First-principles data

## the gas-phase ligand exchange TaH3Cl2 + BH3 → TaH4Cl + BH2Cl
collision-limit rate theory on r2SCAN-D4//ωB97X-D3(BJ) results
remark: not checked against measurements; no saddle was found, and the real rate may be far lower; the pair may be trapped as a complex
upper bound on log10 k_HPL at 100 °C (k in cm³/molecule/s): -24.1
upper bound on log10 k_HPL at 200 °C (k in cm³/molecule/s): -20.7
upper bound on log10 k_HPL at 300 °C (k in cm³/molecule/s): -18.5
upper bound on log10 k_HPL at 400 °C (k in cm³/molecule/s): -16.9

## Al2Pt (Fm-3m), C1 fluorite lattice, fully relaxed shear along [11-2] on the (111) plane
r2SCAN results
remark: not checked against measurements; in r2SCAN an instability sets in before the peak
engineering shear strain at peak shear stress: 33 %

## (2×1)-reconstructed Si0.5Ge0.5(100) with each dimer atom capped by a single H, O atom (in C9H21O3Ti; bonded to C and Ti; one of 3 alike) of the adsorbed product of the step Si-H* + Ti(OiPr)4 → Si-Ti(OiPr)3* + iPrOH, adsorbate coverage of 0.82 per nm²
HSE06 ΔSCF on r2SCAN+rVV10 geometries results
remark: not checked against measurements; one random arrangement of the alloy; the product may have lower forms
core-electron binding-energy shift of O 1s relative to O bonded to C and Ti in Ti(OiPr)4 vapour: -0.30 eV

## amorphous Ga-Zn oxide (Ga:Zn = 1:1), O atom (bonded to 2 Ga and 1 Zn at 1.81 to 1.89 Å), defect-free, quenched sample 8
LAK on r2SCAN geometries results
remark: such values missed their lab check; a learned potential made the glass
electric quadrupole coupling constant C_Q of the O-17 nucleus: 5.04 MHz

## zinc-blende GaP (F-43m), Mg on Ga's site next to a vacancy of P, charge -3, spin 1/2, about Cs symmetry, nucleus: Ga with 4 P at 2.35 to 2.38 Å, 4.17 Å from the atom with the most spin, mean of 2 alike
PBEsol on HSE06 geometries results
site spin magnetisation (Voronoi-cell integration): 0.026 electrons

## amorphous InGaZnO4, O atom (bonded to 1 In, 2 Ga and 1 Zn; 3.33 Å from the defect) at an O vacancy with one H 4.2 Å away (charge -1; as H on metal; the missing O was bonded to 2 In, 1 Ga and 1 Zn; the metals nearest to the vacant site are In at 1.6 Å, In at 2.0 Å, Zn at 2.2 Å, Ga at 3.3 Å and Ga at 3.4 Å)
LAK on r2SCAN geometries results
remark: such values missed their lab check; a learned potential made the glass; metals trap two of the electrons, and in HSE06 such forms are almost never as stable as charge +1
electric quadrupole coupling constant C_Q of the O-17 nucleus: 3.02 MHz

## ZnO, defect pair of a silver dopant on a zinc site and a lithium dopant on a zinc site, charge state -1, total spin 1/2, point group approx. Cs
r2SCAN on HSE06 geometries results
total spin population on the Ag atoms: 0.37 electrons
total spin population on the Li atoms: 0.00 electrons
total spin population on the O atoms: 0.59 electrons
total spin population on the Zn atoms: 0.04 electrons

## baddeleyite (ZrO2), carbon dopant on an oxygen site, oxygen site having 3 zirconium neighbours, mean distance 2.09 Å, excess of spin-up over spin-down worth 1 μB at charge +1 and 0 μB at charge 0, charge 0 relaxed to a metastable form
HSE06 results
remark: one charge is never the lowest (negative U); the host also self-traps holes; such values missed their lab check
PL FWHM (0 K, hole capture, initial charge 0): 0.57 eV